Task: estimate the HSE result for Ag$_{6}$InSb (space group No. 187).
Answer: density of states within about 0.4 eV of the Fermi level 0.225 states/eV per atom

Task: estimate the GGA-PBEsol result for Sc$_{6}$AsP$_{2}$Sb$_{3}$ (space group No. 12).
Answer: density of states within about 0.4 eV of the Fermi level 0.277 states/eV per atom

Task: estimate the HSE03 result for Co$_{6}$NiCu$_{3}$ (space group No. 156).
Answer: density of states within about 0.4 eV of the Fermi level 0.377 states/eV per atom, spin polarisation near the Fermi level -36.67 % and largest spin moment on one atom 2.146 μB

Q: What does OFR2 give for a substitutional Sn impurity at the Al site (SnAl) in Sc$_{2}$ZnAl$_{2}$ (space group No. 127) (site fraction 1/16)?
A: The density of states within about 0.4 eV of the Fermi level is 0.507 states/eV per atom.

Task: estimate the BEEF-vdW result for Sr$_{2}$AgGa (space group No. 38).
Answer: density of states within about 0.4 eV of the Fermi level 0.800 states/eV per atom

Task: estimate the r²SCAN result for a neutral Si vacancy (site 1 of 2) in Sn3Si2 (space group Imma) (30-atom cell) (remark: doubtful: a label or description may not fit the structure that was computed).
Answer: density of states within about 0.4 eV of the Fermi level 0.206 states/eV per atom

Q: What does GGA-PBEsol give for the neutral Sc vacancy (VSc) in Y$_{3}$ScO (space group No. 221) (cell size N$_{atoms}$ = 35)?
A: The density of states within about 0.4 eV of the Fermi level is 1.110 states/eV per atom.

Task: estimate the DFT-LDA result for a neutral F<sub>i</sub> center in cubic RuNaRb<sub>2</sub>F<sub>6</sub> (space group No. 225) (30-atom host supercell).
Answer: density of states within about 0.4 eV of the Fermi level 0.375 states/eV per atom, spin polarisation near the Fermi level -60.41 %, net spin moment of the cell 2.014 μB and largest spin moment on one atom 0.793 μB

Q: What does r2SCAN+SOC give for the neutral Ti vacancy (VTi) (5-fold site) in ordered Zr$_{2.5}$Ti$_{2.5}$Ge$_{3}$ (space group No. 38) (cell size N$_{atoms}$ = 32)?
A: The density of states within about 0.4 eV of the Fermi level is 0.585 states/eV per atom.

Q: What does r²SCAN give for a neutral N interstitial in Hf5NiSb3 (space group P63/mcm) (36-atom cell)?
A: The density of states within about 0.4 eV of the Fermi level is 0.535 states/eV per atom.

Q: What does SOGGA give for neutral N in an interstitial position (N$_{\mathrm{i}}$) in RhPt$_{4}$Al$_{5}$ (space group No. 83) (cell size N$_{atoms}$ = 30)?
A: The density of states within about 0.4 eV of the Fermi level is 0.295 states/eV per atom.

Task: estimate the HSE result for Y substituting for Ti in TiRh3 (space group Pm-3m) (12.5% Y).
Answer: density of states within about 0.4 eV of the Fermi level 0.606 states/eV per atom